| Formula | Method | Remark | Result |
|---|---|---|---|
| Fm-3m LiF(100) on P4/nmm SrHCl(001) | r²SCAN+rVV10 with HSE06 band edges | - | valence band offset ΔE_v (positive if lower in SrHCl) -2.41 eV; conduction band offset ΔE_c (positive if lower in SrHCl) 4.40 eV |
| CaLa on amorphous HfSiO4 | r²SCAN with HSE06 band edges | a learned potential made the glass; doubtful | p-type SBH 5.13 eV |